HgP2 in R3m
functional: DFT (r2SCAN)
dimensionless Fröhlich hole–LO-phonon coupling strength: 0.15
electron polaron coupling constant α: 0.094

chalcopyrite MgSnAs2 in I-42d
functional: DFT (r2SCAN)
dimensionless Fröhlich hole–LO-phonon coupling strength: 0.25
electron polaron coupling constant α: 0.13